Simulation summary

bond scission of adsorbed CH<sub>2</sub>CCH that gives CHCCH* and H* on ruthenium (10-11) / harmonic transition-state theory on optB88-vdW//rev-vdW-DF2 (remark: the same calculation in rev-vdW-DF2 missed its lab check on barriers) / log10 of the forward rate coefficient in s⁻¹ at 200 °C: 9.9 / log10 of the forward rate coefficient in s⁻¹ at 300 °C: 10.5 / log10 of the forward rate coefficient in s⁻¹ at 400 °C: 10.9 / log10 of the reverse rate constant in s⁻¹ at 300 °C, per site at unit coverages: 6.4
CHCCHCH(C)O* → CHCCH* + CCHO* on Mo(111) / harmonic transition-state theory on optB88-vdW//rev-vdW-DF2 (remark: the same calculation in rev-vdW-DF2 missed its lab check on barriers) / log10 of the forward rate coefficient in s⁻¹ at 200 °C: 7.0 / log10 of the forward rate coefficient in s⁻¹ at 300 °C: 8.1 / log10 of the forward rate coefficient in s⁻¹ at 400 °C: 8.9 / log10 of the reverse rate constant in s⁻¹ at 300 °C, per site at unit coverages: 0.8